| compound | symmetry | theory | result |
|---|---|---|---|
| Sc4Zr3O12 | R-3, No. 148 | SevenNet-0+D3(BJ) (machine-learned potential) | elastic constant C44 100.3 GPa; highest zone-centre vibration of the computed cell 717.4 cm⁻¹ |
| ordered Bi2Te1.5Se1.5 | R-3m, No. 166 | GFN1-xTB (tight binding) | elastic constant C44 7.43 GPa; Poisson's ratio (Hill average) 0.383 |
| Cs6OBr3Cl | R-3c | SevenNet-0 (machine-learned potential) | elastic constant C44 4.74 GPa; highest zone-centre vibration of the computed cell 183.5 cm⁻¹; energy of mixing from Cs6OCl4 and Cs6OBr4 in the R-3c structure -6.691 meV/atom; Poisson's ratio (Hill average) 0.299; longitudinal speed of sound in a polycrystal 2.181 km/s; transverse speed of sound in a polycrystal 1.167 km/s |
| HfZr3Nb2N6 | P-6m2, No. 187 | MACE-MPA-0 (machine-learned potential) | elastic constant C44 140.6 GPa; Poisson's ratio (Hill average) 0.270 |